First-principles data

Formula; Symmetry; System; Functional; Remark; Cell volume per atom [Å³ per atom]
cubic SnCoMn2; F-43m; biaxially strained by -2% in the (111) plane; DFT (PBEsol); doubtful; 13
rhombohedral Sr2SSe; R-3m; -; PET-OMat-S (machine-learned potential); -; 30
tetragonal Cu2WTiGe4; P4mm; -; r2SCAN meta-GGA; -; 15
tetragonal Al2GaP2As; I-4m2; -; PBEsol+D3(BJ); -; 21